DFT results

crystal	case	functional	remark	segregation energy from its most stable site in bulk Ru (negative if bound) (most stable site) [eV]
Al-doped (11-22)[1-100] symmetric tilt grain boundary in hcp Ru	1.06 solute atoms/nm²	r²SCAN	this method missed its lab check	-0.31